Ir$_{2}$LaSrGe$_{4}$ (space group Amm2, no. 38), (010) surface plane, 8.8 Å film | DFT-HSE06 | calculated bandgap energy 0.00 eV
Ni$_{4}$Pt$_{2}$Pd$_{2}$Co (space group Imm2, no. 44) | r2SCAN+rVV10 | DOS near E$_{F}$ (about ±0.4 eV) 0.945 states/eV per atom | spin polarization near E$_{F}$ -63.88 % | maximum local spin moment 2.204 μB
MoRu7 (space group P-6m2), (11-20) surface, 4.1 Å film | DFT-HSE06 (remark: doubtful: it includes the strain energy of another functional's geometry) | γ$_{surf}$ 3.21 J/m2
Cu$_{2}$SiSe$_{3}$ (space group Imm2, no. 44), neutral Ar interstitial defect (Ar$_{\mathrm{i}}$), 30-atom cell, from the pure elements | r2SCAN+SOC (remark: doubtful: it includes the strain energy of another functional's geometry) | ΔE$_{f}$ 3.96 eV
tetragonal Heusler CoRh$_{2}$Sb, (100) surface plane, 5.9 Å film | DFT-PBEsol | vacuum work function 4.60 eV
AlCsTe$_{2}$ (space group C2/c, no. 15), (001) surface plane, 11.9 Å film | DFT-HSE06 | calculated min. direct gap 3.138 eV
Al$_{4}$CdSbAs$_{3}$Se (space group Pm, no. 6) | EV93 | average electron effective mass 0.14 m_e
Ti2HgBr4 (space group C2/m), (010) surface, 5.2 Å film | MS0 | IP 4.10 eV
BiNa$_{2}$SbTe$_{4}$ (space group P2/m, no. 10) | DFT-r2SCAN | lattice parameter along the a axis 7.695 Å | lattice parameter b 4.443 Å | c 8.005 Å
InBiSb$_{2}$Te$_{6}$, As-for-Te substitution (AsTe) (next to 1 In and 2 Sb) in a sheet, 1 in 12 | MS2 (remark: doubtful) | total spin moment m$_{s}$ of the cell 1 μB
RuVO$_{3}$ (space group P-1, no. 2), (010) surface plane, 8.5 Å film | DFT-HSE06 (remark: doubtful: the run may have ended in a false, metastable or unconverged electronic or spin state) | magnetization M 0.30 μB/atom
Zr2Ta4C5Si (space group Pm), neutral Ta vacancy (6-fold site), 24-atom cell | DFT-r2SCAN | mean radial displacement of the defect's first coordination shell (positive outward) 0.150 Å | max. displacement of host atoms 0.341 Å
CrPt2Al4 (space group C2/m), Si substituting for Al (11-fold site), 1 in 24 | DFT-HSE06 | ΔE$_{sub}$ 1.07 eV
PtCu3 (space group P63/mmc) | BLYP | DOS near E$_{F}$ (about ±0.2 eV) 0.334 states/eV per atom
D019 SnFe$_{3}$ (space group P6$_{3}$/mmc, no. 194) | DFT-r2SCAN | lattice parameter along the a axis 5.483 Å | c 4.346 Å [expt.: a = 5.458, c = 4.361 Å (Ni3Sn type (D0_19), X-ray diffraction)]
Ni$_{2}$PtCo (space group I-4m2, no. 119), (100) surface plane, 9.0 Å film | rev-vdW-DF2 (remark: doubtful: it includes the strain energy of another functional's geometry) | γ$_{surf}$ 2.56 J/m2